Computed values

| Crystal | Symmetry | Functional | zz component of the Mn electric-field-gradient tensor in its principal axis system [×10²¹ V/m²] | Asymmetry parameter η of the Mn EFG tensor | Absolute value of the nuclear quadrupole coupling constant of manganese [MHz] | Maximum manganese nuclear quadrupole resonance (NQR) frequency [MHz] | zz component of the Rh electric-field-gradient tensor in its principal axis system [×10²¹ V/m²] | Asymmetry parameter η of the Rh EFG tensor |
|---|---|---|---|---|---|---|---|---|
| V3Mn2Rh | P4/mmm | r2SCAN | 0.22 | 0.00 | 1.79 | 0.536 | -1.40 | 0.00 |